HSEsol run on MgO [Fm3̄m], aluminum-lithium pair (Al_Mg–Li_Mg), charge-state-specific ground-state geometry (remark: not checked against measurements) finished: relaxation volume in charge state 0 = -4.8 Å³, min. slope of formation energy vs. (001) biaxial tensile strain across orientational variants of the defect, charge 0 = 69 meV/%, (dE_f/dε_∥)_max over orientations, (001) biaxial strain, tension positive, q = 0 = 77 meV/%, strain sensitivity of the defect formation energy under [110] uniaxial tensile stress, signed minimum over orientations (q = 0) = 30 meV/%, maximum ∂E_form/∂ε over orientations, uniaxial tension along [110] with lateral relaxation, charge state 0 = 42 meV/%
r2SCAN meta-GGA run on low quartz (SiO₂), phosphorus-tin pair (P_Si–Sn_Si), charge-state-specific ground-state geometry (remark: not checked against measurements) finished: relaxation volume in charge state +1 with the Fermi level at the valence band maximum = 3.0 Å³, Ω_rel for q = +1 with EF at the conduction-band minimum = 17.9 Å³, dE_f/dε_∥ ((001) biaxial strain, tension positive, charge state +1, EF = E_VBM) = 3 meV/%, strain derivative of the defect formation energy for uniaxial stress along [100] (tensile strain positive), charge state +1, EF at the VBM, minimum over defect orientations = -29 meV/%, max. dE_f/dε over orientations (uniaxial stress ∥ [100], tensile ε > 0, q = +1, EF = E_VBM) = 40 meV/%
DD-r²SCAN run on zinc-blende ZnS [F-43m], Cl on S's site next to a vacancy of S, in its lowest form at each charge (remark: not checked against measurements) finished: relaxation volume in charge state +1 with the Fermi level at the valence band maximum = -7.9 Å³, Ω_rel for q = +1 with EF at the conduction-band minimum = 2.0 Å³, biaxial strain coefficient of the defect formation energy ((001) plane, tensile positive), lowest value over all orientations, charge state +1, Fermi energy at the valence-band edge = 6 meV/%, biaxial strain coefficient of the defect formation energy ((001) plane, tensile positive), highest value over all orientations, charge state +1, Fermi energy at the valence-band edge = 49 meV/%, strain derivative of the defect formation energy for uniaxial stress along [110] (tensile strain positive), charge state +1, EF at the VBM, minimum over defect orientations = -8 meV/%, max. dE_f/dε over orientations (uniaxial stress ∥ [110], tensile ε > 0, q = +1, EF = E_VBM) = 59 meV/%
r2SCAN meta-GGA run on zinc-blende GaAs, copper-gallium pair (Cu_Ga–Ga_As), charge-state-specific ground-state geometry finished: relaxation volume in charge state -1 with the Fermi level at the valence band maximum = -2.7 Å³, Ω_rel for q = -1 with EF at the conduction-band minimum = -20.4 Å³, biaxial strain coefficient of the defect formation energy ((001) plane, tensile positive), lowest value over all orientations, charge state -1, Fermi energy at the valence-band edge = -11 meV/%, biaxial strain coefficient of the defect formation energy ((001) plane, tensile positive), highest value over all orientations, charge state -1, Fermi energy at the valence-band edge = 26 meV/%, strain derivative of the defect formation energy for uniaxial stress along [110] (tensile strain positive), charge state -1, EF at the VBM, minimum over defect orientations = -64 meV/%, max. dE_f/dε over orientations (uniaxial stress ∥ [110], tensile ε > 0, q = -1, EF = E_VBM) = 53 meV/%
DD-r²SCAN run on wurtzite AlN [P6₃mc], carbon-carbon pair (C_N–C_N), charge-state-specific ground-state geometry (remark: the spin is unsure; not checked against measurements) finished: relaxation volume in charge state +2 with the Fermi level at the valence band maximum = 11.6 Å³, Ω_rel for q = +2 with EF at the conduction-band minimum = 25.7 Å³, dE_f/dε_∥ ((001) biaxial strain, tension positive, charge state +2, EF = E_VBM) = -73 meV/%, strain derivative of the defect formation energy for uniaxial stress along [100] (tensile strain positive), charge state +2, EF at the VBM, minimum over defect orientations = -42 meV/%, max. dE_f/dε over orientations (uniaxial stress ∥ [100], tensile ε > 0, q = +2, EF = E_VBM) = 6 meV/%
HSE06 hybrid DFT run on monoclinic HfO2 [P21/c], Lu on Hf's site next to Sc on Hf's site, in its lowest form at each charge (remark: the pair may not be bound; not checked against measurements) finished: relaxation volume in charge state -2 with the Fermi level at the valence band maximum = 6.4 Å³, Ω_rel for q = -2 with EF at the conduction-band minimum = 6.3 Å³, dE_f/dε_∥ ((001) biaxial strain, tension positive, charge state -2, EF = E_VBM) = -172 meV/%, strain coefficient of the formation energy for uniaxial stress along [100], tension positive, charge state q = -2, EF = VBM = -114 meV/%
DD-r²SCAN run on α-Al2O3 [R-3c], Mg on Al's site next to N on O's site, in its lowest form at each charge (remark: not checked against measurements) finished: relaxation volume in charge state 0 = 7.3 Å³
r2SCAN meta-GGA run on ZrSiO₄ [I4₁/amd], phosphorus-phosphorus pair (P_Si–P_Si), charge-state-specific ground-state geometry (remark: the pair may not be bound; not checked against measurements) finished: relaxation volume in charge state +2 with the Fermi level at the valence band maximum = -2.7 Å³, Ω_rel for q = +2 with EF at the conduction-band minimum = 6.1 Å³, dE_f/dε_∥ ((001) biaxial strain, tension positive, charge state +2, EF = E_VBM) = -24 meV/%, strain derivative of the defect formation energy for uniaxial stress along [100] (tensile strain positive), charge state +2, EF at the VBM, minimum over defect orientations = -12 meV/%, max. dE_f/dε over orientations (uniaxial stress ∥ [100], tensile ε > 0, q = +2, EF = E_VBM) = -10 meV/%